Calculated properties

LDA on r2SCAN+rVV10 geometries run on Pca2_1 ZrO2 (010) slab in vacuum (6 cation layers), polar c axis, coverage of 1 H2O per 27 Å² on each face (remark: not checked against measurements) finished: energy measured from the monoclinic (P21/c) bulk and a reservoir of free H2O at 0 K = 223.1 meV per cation, energy of the parent bulk crystal relative to the bulk monoclinic (P21/c) phase = 40.1 meV per cation